Calculations on Mo3TaV2 (space group P4/mmm, no. 123) with r2SCAN yield a volume of 15.1 Å³ per atom.
Calculations on CoF7Y (space group P2_1/c, no. 14) with r2SCAN+U yield a nearest neighbours (Co–F) of 1.77 Å and a nearest neighbours (Y–F) of 2.15 Å.
With r2SCAN+rVV10, we obtain for CsRbSbTl (space group Imm2, no. 44) a formation energy of -0.45 eV per atom.
Calculations on LaMgPtZn2 (space group Imm2) with r2SCAN yield a plasma frequency of 5.16 eV, a rms Fermi velocity of 6.11 ×10⁵ m/s, a resistivity times mean free path of 11.6 ×10⁻¹⁶ Ω m², a lowest plasma frequency of 4.68 eV, a highest plasma frequency of 5.39 eV and a resistivity times mean free path along best axis of 10.3 ×10⁻¹⁶ Ω m².
Calculations on Co4Fe4O23Sr8 (space group Imm2, no. 44) with r2SCAN+U yield an electrons per atom (filled shells, Co 3d) of 6.8, a band centre from the Fermi level (filled shells, Co 3d) of -4.64 eV, an electrons per atom (filled shells, Fe 3d) of 5.6, a band centre from the Fermi level (filled shells, Fe 3d) of -5.99 eV, an electrons per atom (filled shells, O 2p) of 5.1 and a band centre from the Fermi level (filled shells, O 2p) of -2.62 eV.
Calculations on Ga2N4Sr3 (space group C2/c, no. 15) with r2SCAN yield a bulk modulus of 98 GPa.
Calculations on AgBa6Pd (space group R-3, no. 148) with r2SCAN yield a formation energy of -0.23 eV per atom.
With r2SCAN+rVV10, we obtain for K3NdTb2Te6 (space group C2/m, no. 12) a mean electron effective mass of 0.48 electron masses.
With r2SCAN+U, we obtain for MoNaO5P (space group C2/c, no. 15) a hole mass (along c) of 0.14 m_e.
Calculations on Sc2Te3 (space group R-3) with r2SCAN+rVV10 shifted to the HSE06 gap yield a refractive index at 589 nm (across c) of 4.24 and a refractive index at 589 nm (along c) of 3.20.
With r2SCAN, we obtain for HfMnRuTa (space group P4mm, no. 99) a resistivity times mean free path along worst axis of 30.8 ×10⁻¹⁶ Ω m².
Calculations on RbSe4Ta2 (space group C2/m, no. 12) with r2SCAN+rVV10 yield a resistivity times mean free path along worst axis of 268 ×10⁻¹⁶ Ω m².
With r2SCAN, we obtain for Y4Sc (space group I4/mmm) a width of hyperbolic range of 0.00 eV and a mean interband ε2 from 800 to 2500 nm of 26.
With r2SCAN+rVV10, we obtain for S2TeZr (space group P2_1/m, no. 11) an energy above hull of 68 meV/atom, a cohesive energy of 4.94 eV/atom, a density of 5.04 g/cm³ and a formation energy with spin-orbit coupling of -1.278 eV/atom.
Calculations on half-Heusler IrSbTi with r2SCAN yield an electron density of states mass of 1.5 m_e, an effective density of conduction states at 300 K of 4.4e+19 per cm³, a distance to the next conduction band of 0.50 eV, a hole mass of 0.92 m_e, a hole density of states mass of 3.3 m_e and an effective density of valence states at 300 K of 1.5e+20 per cm³.
With r2SCAN, we obtain for Sr2RhTeO6 (space group C2/m) a largest spin moment within a sphere of 0.63 μB.
Calculations on C3W2Y4Zn3 (space group C2/c, no. 15) with r2SCAN yield a states at Fermi level with spin-orbit coupling of 0.44 per eV per atom and a cohesive energy with spin-orbit coupling of 5.27 eV/atom.
Calculations on AuGa2MnRh4 (space group P4/mmm, no. 123) with r2SCAN yield a permittivity at 633 nm (ε1) of 3.1 and a permittivity at 633 nm (ε2) of 21.
With r2SCAN, we obtain for BiIn3Pt12 (space group P4/mmm, no. 123) a width of hyperbolic range of 0.00 eV and a mean interband ε2 from 800 to 2500 nm of 36.
Calculations on TiZn (space group Pmma, no. 51) with r2SCAN yield a reflectance (450 nm) of 54 %, a reflectance (550 nm) of 57 %, a reflectance (633 nm) of 55 % and a reflectance (650 nm) of 54 %.
With r2SCAN, we obtain for Ca5S6Sr (space group C2/m, no. 12) a bulk modulus of 60 GPa.
Calculations on CsSe3Ti (space group P-1, no. 2) with r2SCAN+rVV10 yield a mean Bader charge (Cs) of 0.80 e, a mean Bader charge (Ti) of 1.70 e and a mean Bader charge (Se) of -0.83 e.
With r2SCAN, we obtain for Al5GaRu6 (space group Immm, no. 71) an interband ε2 (0.5 eV) of 28, an interband ε2 (0.75 eV) of 8.4, an interband ε2 (1 eV) of 4.0, an interband ε2 (1.25 eV) of 2.3, an interband ε2 (1.5 eV) of 1.4 and an interband ε2 (2 eV) of 2.3.
Calculations on CaKO9P3 (space group Pnma, no. 62) with r2SCAN yield a nearest neighbours (P–O) of 1.47 Å, a nearest neighbours (Ca–O) of 2.27 Å and a nearest neighbours (K–O) of 2.83 Å.